First-principles data

With r²SCAN+rVV10, we obtain for the (11-20) surface of wurtzite (P63mc) ZnO (clean, lowest-energy termination found) (remark: not checked against measurements) a surface energy of 1.35 J/m².